Computed values

| Crystal | System | Functional | Remark | Result |
|---|---|---|---|---|
| SiH₄(ads) → SiH₃(ads) + H(ads) on Rh(111) at a Si precoverage of 9.9 nm⁻² | in-plane cell area 1.01 nm² | optB88-vdW//rev-vdW-DF2 | the same calculation in rev-vdW-DF2 missed its lab check on clean surfaces' barriers | transition-state energy relative to the adsorbed reactant 0.41 eV; reverse activation barrier from the separately adsorbed products 1.37 eV; transition-state energy referenced to the vapor-phase reactant 0.13 eV |
| reaction PhEt* → cyclo[C(CHCH3)CHCHCHCHCH]* + H* on Mo(110) | PhEt: ethylbenzene | RPBE//rev-vdW-DF2 | - | transition-state energy relative to the adsorbed reactant 0.37 eV; transition-state energy referenced to the vapor-phase reactant -0.43 eV |